NiSO$_{4}$ (nickel sulphate) [No. 62] by r2SCAN+U -> formation enthalpy -1.51 eV per atom [measured: NiSO4 (orthorhombic, Cmcm): formation enthalpy = -873.2 kJ/mol (298 K)]
N$_{8}$Si$_{6}$Sr [No. 44] by DFT-r2SCAN -> formation enthalpy -1.30 eV per atom